Calculated properties

| formula | system | method | H vib. freq. (fixed host, lower of 2 modes ⊥ to path) [1/cm] | higher of the two H vibrational frequencies perpendicular to the path (host atoms fixed) [1/cm] |
|---|---|---|---|---|
| saddle point for H diffusing into ferromagnetic Ni(100) | 1.8 H atoms/nm², between its most stable site on the surface and that up to 2.15 Å deep | rev-vdW-DF2 | 1284 | 1587 |